First-principles data

zinc-blende InP (F-43m), interstitial H, charge +1 by r2SCAN => Bader charge of P (one atom 1.4 Å from the defect's centre) -0.10 e, Bader charge of In (one atom 2.1 Å from the defect's centre) 0.80 e, Bader charge of In (mean over 3 atoms 3.2 Å from the defect's centre) 0.82 e, Bader charge of P (mean over 3 atoms 3.5 Å from the defect's centre) -0.81 e, Bader charge of P (mean over 6 atoms 4.3 Å from the defect's centre) -0.82 e, Bader charge of In (mean over 2 atoms 4.5 Å from the defect's centre) 0.83 e
3C-GaP, point defect H_i, charge +1 by r2SCAN => Bader charge of P (one atom 1.4 Å from the defect's centre) -0.08 e, Bader charge of Ga (one atom 1.9 Å from the defect's centre) 0.78 e, Bader charge of Ga (mean over 3 atoms 3.0 Å from the defect's centre) 0.80 e, Bader charge of P (mean over 3 atoms 3.1 Å from the defect's centre) -0.79 e, Bader charge of P (mean over 6 atoms 4.0 Å from the defect's centre) -0.79 e, Bader charge of Ga (mean over 3 atoms 4.1 Å from the defect's centre) 0.80 e